Simulation summary

Na2CdGeO4 [Pmm2, no. 25] | PBE | E_f -1.29 eV/atom
Sc4AlN5 [I4/mmm, no. 139] | SevenNet-l3i5+D3(BJ) (machine-learned potential) | E_f -1.90 eV/atom